Computed values

| Formula | Case | Functional | Remark | Result |
|---|---|---|---|---|
| Ga dangling bond (backed by two As and one O) with added NH2 near the interface of Al2O3 on cation-terminated In0.5Ga0.5As(001) | bottom cation-terminated (001) In0.5Ga0.5As/Al2O3 interface #2, site 0.3 Å into In0.5Ga0.5As | DFT (r2SCAN) | one site in one model; the site was built around H, so may be tight; a lower structure may be missing; the passivant also bonds to other atoms; not checked against measurements | ΔE of passivation with N2 and H2 molecular references at EF = E_midgap(In0.5Ga0.5As), negative = exothermic -1.17 eV; NH3-based passivation reaction energy with 1/2 H2 by-product (negative if exothermic), Fermi energy at mid-gap of In0.5Ga0.5As -0.18 eV |
| Ga dangling bond (backed by three N) with added NH2 near the interface of Al2O3 on Al0.25Ga0.75N(0001) | in the Al0.25Ga0.75N, 0.8 Å away from interface 1 with Al2O3, gallium face (0001) | hybrid DFT (HSE06) | one site in one model; the site was built around H, so may be tight; a lower structure may be missing; the passivant also bonds to other atoms; its depth differs with its charge; not checked against measurements | ΔE of passivation with N2 and H2 molecular references at EF = E_midgap(Al0.25Ga0.75N), negative = exothermic -0.51 eV; NH3-based passivation reaction energy with 1/2 H2 by-product (negative if exothermic), Fermi energy at mid-gap of Al0.25Ga0.75N 0.60 eV |